First-principles data

Q: What does DFT-r2SCAN give for thortveitite-type indium pyrosilicate (+0.8% [001] uniaxial strain) (remark: doubtful)?
A: The hole mass (harmonic mean over directions) is 2.297 m_e.

Task: estimate the WC result for hexagonal TlLa2RbSe4 (space group P-6m2, #187).
Answer: hole mass (harmonic mean over directions) 0.919 m_e

Task: estimate the rVV10 result for C7H4Br2O (space group P21/m).
Answer: hole mass (harmonic mean over directions) 1.229 m_e

Task: estimate the r2SCAN+rVV10 result for LiNbO3-type MgTiO3 (space group R3c) (+0.75% uniaxial strain along [1-100]).
Answer: hole mass (harmonic mean over directions) 1.980 m_e